Calculated properties

Compound & Space group & Functional & Field gradient Vzz (Ca) [×10²¹ V/m²] & Field gradient's asymmetry (Ca) & Quadrupole coupling size (Ca) [MHz] & Highest NQR line (Ca) [MHz] \\
\hline
calcium copper oxide Ca$_2$Cu$_3$O$_5$ & #71 & r2SCAN+U & 0.94 & 0.92 & 0.927 & 0.180 \\